Task: estimate the r2SCAN+rVV10 result for a regular Hf-O bond near the interface of amorphous HfO2 on amorphous SiO2 (0.9 Å into the amorphous HfO2 from interface 2, total charge 0, reaction: Hf-O + H2 → Hf-H + H-O) (remark: one path at one site in one model; the bonds that change differ from those named; not checked against measurements).
Answer: activation energy of the forward reaction 1.40 eV, barrier height for the reverse reaction 0.58 eV and ΔE<sub>rxn</sub> 0.82 eV

Task: estimate the HSE result for a Si dangling bond back-bonded to three Si atoms near the HfO<sub>2</sub>/Si(001) interface (0.6 Å into the Si from interface 1, the upper (001) face of Si against HfO2, total charge 0, reaction: Si• + HCl → Si-Cl + H) (remark: one path at one site in one model; the bonds that change differ from those named; the released atom ends up bonded, not free; not checked against measurements).
Answer: activation energy of the forward reaction 0.11 eV, barrier height for the reverse reaction 1.52 eV and ΔE<sub>rxn</sub> -1.41 eV

Task: estimate the r²SCAN result for a Ge dangling bond (backed by two Ge and one O) near the interface of HfO2 on Ge(001) (0.4 Å into the Ge from interface 2, the lower (001) face of Ge against HfO2, total charge -1, reaction: Ge-H + H in a bond of the channel → bare Ge + H2) (remark: one path at one site in one model; the bonds that change differ from those named; may include a change elsewhere in the stack; an end point may not be fully relaxed; the path dips below its start; the reactants have a lower arrangement; not checked against measurements).
Answer: activation energy of the forward reaction 0.57 eV